Computed values

- Mn at the Σ11 (113)[1-10] symmetric tilt grain boundary in fcc Cu, substituting for Cu, 1.18 solute atoms per nm²: r2SCAN + Landauer transport (remark: this method missed its lab check on pure metals' clean boundaries; what a magnetic solute adds depends strongly on the functional; may not be converged) specific resistance, ↑ spin channel only 0.134 fΩ m², spin-down specific resistance 0.258 fΩ m²
- Co at the (10-11)[1-210] symmetric tilt grain boundary in hcp Ru, substituting for Ru, 1.52 solute atoms per nm²: r2SCAN + Landauer transport (remark: this method missed its lab check on pure metals' clean boundaries; the functionals differ widely on the added resistance; what a magnetic solute adds depends strongly on the functional; the functionals differ on the solute's moment; may not be converged) specific resistance, ↑ spin channel only 0.752 fΩ m², spin-down specific resistance 0.570 fΩ m²